{"formula": "Mo(CO)6 on the chlorinated monoclinic HfO2(-111) slab, terminal Cl at 2.3 nm⁻² and bridging Cl at 6.9 nm⁻²", "case": "molecular adsorption, coverage 0.76 nm⁻²", "xc": "r2SCAN+rVV10", "shortest nonbonded O···Cl distance between adsorbate O and surface Cl [Å]": 3.21}